TiMg$_{4}$N$_{4}$ (P$\bar{4}$3m, #215)
functional: DFT (PBE)
volume: 13 Å³/atom

RuNb2WC4 (Pmm2)
functional: MACE-MPA-0 (machine-learned potential)
bulk modulus: 315 GPa

TiBi$_{2}$PbO$_{6}$ (R3, #146)
functional: PW91
remark: doubtful: it includes the strain energy of another functional's geometry
energy of formation: -1.7 eV/atom

Bi$_{2}$SrO$_{4}$, 2D sheet
functional: DFT (PBE)
lattice constant a: 4.372 Å
lattice constant b: 6.527 Å
mean distance to the nearest neighbour: 2.149 Å
height between the outermost atoms: 6.483 Å
shortest distance from Bi to its first shell of neighbours: 2.043 Å
longest distance from Bi to its first shell of neighbours: 2.296 Å

TaMoCo6 (P4/mmm)
functional: EAM (force field)
lowest optical phonon at the zone centre (negative if imaginary): 77.17 cm⁻¹

RuPdPtCo (Pmmm, #47), constrained to the CoPtPdNi lattice
functional: DFT (PBE)
density of states within about 0.2 eV of the Fermi level: 1.597 states/eV per atom
mean Fermi velocity: 3.012 10⁵ m/s
spin polarisation near the Fermi level: -13.66 %
largest spin moment on one atom: 1.614 μB

AlAs, +1.5% [001]/[110] shear strain
functional: PET-OMat-S (machine-learned potential)
energy relative to the unstrained cell: 0.814 meV/atom
shear stress: 0.754 GPa

Ge$_{2}$PBr, 2D sheet
functional: DFT (PBEsol)
remark: without LO-TO splitting
top optical phonon: 373 cm-1